DFT results

With SevenNet-0 (machine-learned potential), we obtain for Ba2SrTi2O7 [Cmmm] a mean atomic volume of 14.2 Å³/atom.
With HSE06, we obtain for YRhZn2Cd2 [Imm2] a calculated band gap of 0.22 eV.
With r2SCAN, we obtain for the (11-20) surface of Ni2AgIn2 [P3m1] (6.4 Å film) a DOS within ~0.2 eV of EF of 0.579 states/eV per atom.
With SCAN, we obtain for substitutional As on the S site in Be₂STe [I4̄2d] (substituted fraction x = 1/8) (remark: doubtful) a net spin magnetic moment per cell of 0.333 Bohr magnetons and a maximum site-projected spin moment of 0.090 Bohr magnetons.
With r2SCAN, we obtain for Ni₄Zr₃As₂Sb₂ [I4̄2m] an electron band mass of 0.43 m0.
With r2SCAN, we obtain for Nb₁₂VTaZr₂ [Imm2] a DOS within ~0.4 eV of EF of 1.401 states/eV per atom and a mixing energy relative to ZrTaNb₆ and ZrVNb₆ in the Amm2 structure of -0.444 meV/atom.
With PBEsol, we obtain for Ni3In [P63/mmc] a DOS within ~0.4 eV of EF of 1.157 states/eV per atom, a spin polarization around the Fermi energy of -20.51 % and a maximum site-projected spin moment of 0.188 Bohr magnetons.
With PET-OMat-S (machine-learned potential), we obtain for Al₂Ga₄PSb₃As₂ [P1] a mean atomic volume of 26.3 Å³/atom.